Computed values

At the PW91 level, B$_3$As$_2$Sb (11-20) (P3m1, #156) (3.5 Å film) shows an E$_{vac}$ − E$_{CBM}$ of 4.14 eV. According to optB88-vdW, the (10-10) surface of α-NaS (P-62m) (4.4 Å film) has an E$_{vac}$ − E$_{CBM}$ of 2.32 eV. At the PBE level, the (0001) surface of SnGe (R-3m) (14.1 Å film, hydrogen-capped) shows an E$_{vac}$ − E$_{CBM}$ of 4.25 eV. At the PBEsol level, the (010) surface of Lu2Se3 (Immm) (11.0 Å film) shows an E$_{vac}$ − E$_{CBM}$ of 4.21 eV. At the revTPSS level, the (110) surface of LaSO (Cmce) (5.4 Å film) shows an E$_{vac}$ − E$_{CBM}$ of 1.62 eV. According to PBE+D3, a two-dimensional (2D) nanosheet of Bi$_3$SbSe$_3$Te$_3$ (Pm, #6) (2 layers) (remark: doubtful) has an E$_{vac}$ − E$_{CBM}$ of 4.95 eV. According to RPBE+D3, a two-dimensional (2D) nanosheet of Sb$_2$S$_3$ (C2/m, #12) (3 layers) (remark: doubtful) has an E$_{vac}$ − E$_{CBM}$ of 4.61 eV. According to PBE0@PBE, Al$_2$InN$_3$ (110) (Cmc2$_1$, #36) (9.8 Å film) has an E$_{vac}$ − E$_{CBM}$ of 3.13 eV. According to PBEsol, scheelite-type HfGeO$_4$ (001) (10.6 Å film) has an E$_{vac}$ − E$_{CBM}$ of 3.94 eV. According to PBE, ordered PbS$_{0.8}$Se$_{0.2}$ (11-20) (R-3m, #166) (8.4 Å film) has an E$_{vac}$ − E$_{CBM}$ of 3.32 eV. According to PBEsol, GaAl$_2$As$_3$ (100) (I-4m2, #119) (10.0 Å film) has an E$_{vac}$ − E$_{CBM}$ of 4.53 eV. According to LDA, a thin (010)-oriented layer of ordered Sr$_{0.5}$Ca$_{0.5}$H$_2$ (about 14 Å thick (on the ordered crystal's own axes)) has an E$_{vac}$ − E$_{CBM}$ of 1.42 eV. At the PBEsol level, the (100) surface of Ge5Sn (I-4m2) (4.1 Å film, hydrogen-capped) shows an E$_{vac}$ − E$_{CBM}$ of 3.44 eV. According to LDA, a neutral Te-site vacancy (V$_{\mathrm{Te}}$) (site 1 of 6) in a sheet of Bi$_3$SbTe$_6$ (20-atom cell) (remark: doubtful) has an E$_{vac}$ − E$_{CBM}$ of 4.56 eV. At the rev-vdW-DF2 level, a two-dimensional (2D) nanosheet of Ag$_2$ReCl$_6$ (R-3, #148) (1 layer) shows an E$_{vac}$ − E$_{CBM}$ of 5.73 eV. At the PBEsol level, the (11-20) surface of Al2PAs (R3m) (5.9 Å film) shows an E$_{vac}$ − E$_{CBM}$ of 5.20 eV.